- Hf2CrN3 in I4/mmm, (001) surface, 19.7 Å film: HSEsol total magnetic moment per atom 0.52 μB/atom
- Be4CdTe5 in I-4m2, #119, (100) slab, 4.1 Å film: HSE E_vac − E_VBM 5.33 eV
- Ga3AlP2NAs in Pm: GGA-PBEsol incompressibility 91 GPa
- Hf3Ti2Se9Te in P3m1, #156, neutral antisite Te on the Ti sublattice (next to 6 Se), 45-atom cell, from the pure elements: mBEEF (remark: doubtful: it includes the strain energy of another functional's geometry) E_form 3.66 eV
- AuAlS2 in P2/c: HSE unit cell dimension a 6.956 angstrom, b lattice parameter 3.549 angstrom, unit-cell edge length c 6.152 angstrom, theoretical density 6.353 g cm⁻³, mean nearest-neighbour (NN) spacing 2.346 angstrom, angle between the a and c axes of the conventional cell 97.47 degrees
- HfTiCoIn in P4mm, #99: HSE electronic density of states near the Fermi level (within about 0.2 eV) 0.541 states/eV per atom, spin polarization P close to the Fermi level -5.32 %, maximum atom-resolved spin moment 1.724 μ_B
- C14 Mg2Lu, (10-10) slab, 10.2 Å film: HSE calculated energy band gap 0.00 eV
- ZrSn2S4Se2 in C2/m, sheet, 1 layer: rVV10 calculated E_g (direct) 0.962 eV
- WTi3O8 in P2/m, #10, neutral antisite W on the Ti sublattice (site 1 of 2), 24-atom cell: GGA-PBEsol (remark: doubtful: the cells may differ in a second way, such as a distortion that only some of them made, so their differences needn't come from the stated change) electronic density of states near the Fermi level (within about 0.4 eV) 0.377 states/eV per atom
- BaLaTe2 in R3m, #160, Ca on the Ba site, 1 in 7: MS-PBEl electronic density of states near the Fermi level (within about 0.4 eV) 0.513 states/eV per atom
- AuAg2 in Immm, #71, (100) slab, 10.0 Å film: r2SCAN+SOC E_vac − E_F 4.44 eV
- Hf2PdCu2 in P4/mbm, #127, Ni on the Pd site, 1 in 6: HSE electronic density of states near the Fermi level (within about 0.4 eV) 0.595 states/eV per atom